Computed values

r2SCAN meta-GGA gives In5AlP4As2 (space group P3m1, trigonal) a hole eff. mass (directional harmonic avg.) of 0.175 m0. DFT (PBEsol) predicts that K3RbHgP2 (space group R3m, rhombohedral) has a hole eff. mass (directional harmonic avg.) of 2.039 m0. r2SCAN meta-GGA predicts that C10H6S2 (space group P-1) (at 1.5 GPa) (remark: doubtful) has a hole eff. mass (directional harmonic avg.) of 2.822 m0. r²SCAN+D3(BJ) predicts that La6MoO12 (space group R-3, rhombohedral) has a hole eff. mass (directional harmonic avg.) of 2.774 m0.